Calculated properties

MnInAlS4 in Imma / r2SCAN / conduction-band effective mass: 0.34 mₑ